First-principles data

Calculations on one HCl molecule in amorphous SiO2 with one OH group per six Si atoms (Si36O75H6 model) (at one cell's bottleneck, in a ring of 7 Si and 7 O atoms, centred 2 Å from the nearest atom of the undisturbed glass, closest contact H to O 1.82 Å) with r2SCAN on r2SCAN+rVV10 geometries (remark: not checked against measurements; the glass is a bond-switching model; a lower path may be missing) yield a barrier to permeation (highest point of the easiest path through the glass, relative to the free gas) of 1.75 eV and a barrier to diffusion (highest point of the easiest path through the glass, relative to the lowest site) of 1.99 eV.
With r2SCAN+rVV10, we obtain for one NO molecule in 7 at.% F-doped silica glass (SiOF) modeled as Si36F8O68 (at one cell's lowest site, centred 3.01 Å from the nearest atom of the undisturbed glass, closest contact N to F 2.92 Å, at rest) (remark: the glass is a bond-switching model; the search can miss sites where the gas takes an electron or reacts) a Bader charge of the molecule of 0.00 e, a share of the free molecule's spin that stays on it of 1, a bond length in the molecule of 1.168 Å, a largest displacement of an atom of the glass of 0.05 Å and a strain energy of the glass of 0.00 eV.
With r2SCAN-D4//ωB97X-D3(BJ), we obtain for the gas-phase dissociative ionization e⁻ + InMe(NMe2) → In(NMe2) + CH3⁺ + 2 e⁻ (remark: not checked against measurements) a thermochemical threshold energy at 0 K of 10.91 eV.
Calculations on an O atom (neighbours Ga at 1.83 Å (which has 4 O), In at 2.11 Å (5 O), In at 2.19 Å (6 O)) in amorphous indium gallium oxide with an atomic In:Ga ratio of 3:1 (defect-free, quenched sample 1) with HSE06 ΔSCF on r2SCAN geometries (remark: not checked against measurements; a learned potential made the glass) yield a core-level O 1s binding-energy shift (relative to its element's mean in the defect-free film) of 0.58 eV.
Calculations on Si-precovered Rh(111) (15.9 Si per nm²) with adsorbed RhCl (1.01 nm² cell) with optB88-vdW//rev-vdW-DF2 (remark: the same calculation in rev-vdW-DF2 missed its lab check on clean surfaces) yield a formation energy (against Rh(s), HCl(g) and H2(g)) of -1.41 eV and a change in adsorption energy from the clean surface (positive if weaker) of -1.53 eV.
With HSE06 on r2SCAN geometries, we obtain for a metal with a share of the trapped electrons at an O vacancy (charge 0) in amorphous In-Ga-Zn oxide (In:Ga:Zn = 2:1:1) (remark: such values missed their lab check, which had only other elements; a learned potential made the glass; some sites may ionize in a larger cell; some sites include a lasting rearrangement of the glass) a size of the quadrupole coupling C_Q of ¹¹⁵In (mean over the 8 sites where it's bonded to 5 O) of 229 MHz.
With r2SCAN+rVV10, we obtain for the reaction SiMe3(NMe2) → SiMe3* + NMe2* (dissociative adsorption) on clean monoclinic WO3(001) (1.08 nm² cell) (remark: this method missed its lab check on barriers; the path was followed in a higher electronic state) an activation barrier (from the adsorbed state) of 1.58 eV, a transition-state energy (relative to the separated reactants) of 0.61 eV and an overall barrier (largest rise from any state to a later one) of 1.58 eV.
With transition-state theory on r2SCAN+rVV10, we obtain for H2O adsorbed on a full inhibitor layer of acetic acid (bound by AcOH + OH* → C2H3O2* + H2O; 4.5 per nm²) on hydroxylated m-ZrO2(-111) surface (4.5 bridging OH/nm²) (1.33 nm² cell, gas at 10 Pa) (remark: this method missed its lab check on layers' densities and losses) a log10 of the equilibrium fractional coverage by the intact molecule, ignoring reactions (250 °C) of -0.9.
With DFT-r2SCAN, we obtain for an In atom (with a share of the trapped electrons; neighbours O at 2.12, 2.14, 2.15 and 2.21 Å; nearest metal In at 2.90 Å; 1.83 Å from the defect) at an O vacancy (charge 0; the missing O was bonded to 2 In and 1 Ga; nearest metals In at 1.7 Å, In at 1.8 Å, Ga at 2.2 Å, In at 3.6 Å and Zn at 3.8 Å) in amorphous In-Ga-Zn oxide (In:Ga:Zn = 10:1:1) (remark: a learned potential made the glass; it may ionize in a larger cell) a gain of s electrons in the atom's sphere (relative to the same atom without the defect) of 0.07.
With HSE06 ΔSCF on r2SCAN+rVV10 geometries, we obtain for a surface Ga atom (bonded to 3 O, and to N of the adsorbate; 1.9 Å below the adsorbate-free surface's top heavy atom) beside intact adsorbed Ta(NMe2)5 on clean amorphous InGaZnO4 surface (coverage 0.86 per nm²) (remark: its lab check passed, but had no case like this; one small patch, and a learned potential made the glass; partly dissociated, with a bond stretched by over 18%; at best metastable, as a reacted form is lower; a bond of the surface opens) a core-level Ga 2p3/2 binding-energy shift (relative to the substrate's own line) of -0.22 eV.
Calculations on wz-AlN:Ca,Zr with 16.7% Ca and 16.7% Zr as percentages of all cation sites ((0001) film at -1% biaxial strain, one quasi-random Al32Ca8Zr8N48 cell) with r2SCAN+rVV10 (remark: this method missed its lab check) yield an optical permittivity perpendicular to c of 5.11 and an optical permittivity along c of 5.26.
With B3LYP-D4/C-PCM with no outer waters, we obtain for aqueous [Ni(C3H2O4)(H2O)4] (octahedral, triplet, ligand bound by 2 carboxyl O; ligand, in any protonation state: malonate) a bond length from Ni to the ligand's carboxyl O of 2.013 Å, a shortest bond length from Ni to water of 2.113 Å and a longest bond length from Ni to water of 2.128 Å.